rev-vdW-DF2 run on α-cristobalite SiO2(101) surface with 4.9 single silanol groups per nm², band of the O-H stretch of weakly hydrogen-bonded OH bonded to Si (the higher in wavenumber of 2 such; 3 modes per cell) at the reacting site before the step O-H* + HfCp2Cl2 → O-Hf(C5H5)2Cl* + HCl, simulation cell of 1.6 nm² (remark: not checked against measurements) finished: integrated IR absorption intensity per cell, polarised along the surface normal = 6.8 km/mol